DFT results

HfZrO4 (Pc), W on Hf's site, polar orthorhombic phase, Hf and Zr in alternate (001) planes, charge +1, spin 1/2, about C1 symmetry, nucleus: Zr with 7 O at 2.03 to 2.28 Å, 3.49 Å from the atom with the most spin | HSE (remark: not checked against measurements) | ⁹¹Zr quadrupole coupling constant C_Q: 23.4 MHz | asymmetry parameter of the electric-field-gradient (EFG) tensor: 0.64
monoclinic zirconium(IV) oxide (P2_1/c), C–Y defect pair (C(O)–Y(Zr)), charge 0, spin 1/2, on the O site with 3 Zr at a mean 2.09 Å, about C1 symmetry, nucleus: Zr with 7 O at 2.07 to 2.26 Å, 3.12 Å from the atom with the most spin | HSE | ⁹¹Zr quadrupole coupling constant C_Q: -40.3 MHz | asymmetry parameter of the electric-field-gradient (EFG) tensor: 0.33 | ∫(ρ↑ − ρ↓) dV over the atom's Voronoi cell: 0.008 electrons | integrated s spin density inside the atomic PAW sphere: 0.002 electrons | N_d↑ − N_d↓ in the atom's PAW sphere: 0.006 electrons